Na2BrI (R-3m, rhombohedral) was studied in HSE06, where its volume equals 30.3 Å³/atom.
Within SCAN, LaCuGe (P-6m2) (+0.75% biaxial strain in the (0001) plane) is found to have a volume of 21.8 Å³/atom.